Calculated properties

r2SCAN meta-GGA run on CaLa2RhO6 (space group R-3), ε_biax = -2.25% in the (0001) plane (remark: doubtful) finished: energy relative to the unstrained cell = 11.10 meV/atom
r2SCAN meta-GGA run on Cd5SSeTe3 (space group R3m), ordered R3m structure with 29% unlike-atom pairs finished: volume = 31.9 Å³/atom
PET-OMat-S (machine-learned potential) run on Rh4AuPb3 (space group P4/mmm) finished: formation energy = 0.09 eV/atom
r2SCAN meta-GGA run on TaCo (space group Pnma) finished: lattice constant a = 5.614 Å, lattice constant b = 3.992 Å, lattice constant c = 5.023 Å, density = 14.15 g/cm³, mean distance to the nearest neighbour = 2.512 Å, shortest distance from Co to another atom = 2.512 Å
BEEF-vdW run on Ag2AuSbTe4 (space group I-42m) finished: calculated band gap = 0.00 eV
HSE06 hybrid DFT run on Ba2Bi2O5 (space group Ima2) finished: volume = 19.8 Å³/atom
DFT (PBEsol) run on dicobalt boride (space group I4/mcm), ε_biax = +1.2% in the (001) plane finished: lattice constant a = 4.960 Å, lattice constant c = 4.121 Å, density = 8.429 g/cm³, mean distance to the nearest neighbour = 2.100 Å, shortest distance from B to its first shell of neighbours = 2.061 Å, longest distance from B to its first shell of neighbours = 2.119 Å; vs observed: unstrained Co2B (C16 type, I4/mcm): a = 5.016, c = 4.221 Å; unstrained Co2B (I4/mcm): density 8100 kg/m³
DFT (PBEsol) run on K3NaAu2As2 (space group Pm), under 8 GPa finished: calculated band gap = 0.31 eV
r2SCAN+rVV10 run on Al2B3N3P2 (space group R3m) finished: volume = 10.2 Å³/atom
TASK run on In3ScO6 (space group R-3) finished: calculated band gap = 3.48 eV
HSE06 hybrid DFT run on BaYBS4 (space group C2/m) finished: volume = 23.1 Å³/atom
r2SCAN meta-GGA run on indium monoselenide (space group I4/mmm) finished: volume = 25.1 Å³/atom